DFT results

La₅Y₅Th₅H₄O₂₀F₆ in Cm, monoclinic, Ca on the Y site by the study of a defect (r2SCAN, against HSE06's band edges, with one trapped carrier's self-interaction removed) -> dopant defect formation energy with EF at the centre of the gap 2.02 eV
Dy₉Y₆H₄O₁₅F₁₁ in Cm, monoclinic, Ca on the Dy site by the study of a defect (r2SCAN, against HSE06's band edges) -> dopant defect formation energy with EF at the centre of the gap 1.32 eV
AlIrI₂Br₄ in C2/c, monoclinic, Be on the Al site by the study of a defect (r2SCAN+rVV10, against HSE06's band edges, with one trapped carrier's self-interaction removed) -> dopant defect formation energy with EF at the centre of the gap 0.53 eV
CuGaSnS₄ in I4̄, tetragonal, P on the S site by the study of a defect (r2SCAN, against HSE06's band edges) -> dopant defect formation energy with EF at the centre of the gap 1.24 eV
Rb3TlCu2Nb2O2Te6 in P-1, Sb on Te's site by the study of a defect (r2SCAN, against HSE06's band edges, with one trapped carrier's self-interaction removed) -> dopant defect formation energy with EF at the centre of the gap 1.42 eV
CsAsSe2 in C2/c, Ge on As's site by the study of a defect (r2SCAN, against HSE06's band edges, with one trapped carrier's self-interaction removed) -> dopant defect formation energy with EF at the centre of the gap 0.88 eV
Cu₂Zn₂Ge₃I₁₂ in P1̄, triclinic, Ga on the Ge site by the study of a defect (r2SCAN+rVV10, against HSE06's band edges) -> dopant defect formation energy with EF at the centre of the gap 0.76 eV
Ba4Ca8H21F3 in P-62m, Na on Ca's site by the study of a defect (r2SCAN, against HSE06's band edges) -> dopant defect formation energy with EF at the centre of the gap 0.97 eV
Rb₂Zn₂O₃ in P2₁/c, monoclinic, Li on the Zn site by the study of a defect (r2SCAN, against HSE06's band edges, with one trapped carrier's self-interaction removed) -> dopant defect formation energy with EF at the centre of the gap 0.12 eV
Ba₃Ca₄H₁₂BrCl in P6̄, hexagonal, Na on the Ca site by the study of a defect (r2SCAN, against HSE06's band edges) -> dopant defect formation energy with EF at the centre of the gap 1.48 eV
MgBeHfS₄ in Pnma, orthorhombic, Li on the Be site by the study of a defect (r2SCAN, against HSE06's band edges) -> dopant defect formation energy with EF at the centre of the gap 0.29 eV
PbMg2O4 in Fd-3m, Li on Mg's site by the study of a defect (r2SCAN, against HSE06's band edges, with one trapped carrier's self-interaction removed) -> dopant defect formation energy with EF at the centre of the gap 1.97 eV
CuGaTeS in Cc, monoclinic, P on the S site by the study of a defect (r2SCAN, against HSE06's band edges) -> dopant defect formation energy with EF at the centre of the gap 0.12 eV
Mg₃B₂N₄ in Ccce, orthorhombic, Li on the Mg site by the study of a defect (r2SCAN, against HSE06's band edges, with one trapped carrier's self-interaction removed) -> dopant defect formation energy with EF at the centre of the gap 1.62 eV
SnGe₃(SeO₃)₈ in P1̄, triclinic, As on the Se site by the study of a defect (r2SCAN+rVV10, against HSE06's band edges, with one trapped carrier's self-interaction removed) -> dopant defect formation energy with EF at the centre of the gap 0.79 eV
orthorhombic Y₂TiO₅, Ca on the Y site by the study of a defect (r2SCAN, against HSE06's band edges, with one trapped carrier's self-interaction removed) -> dopant defect formation energy with EF at the centre of the gap 0.12 eV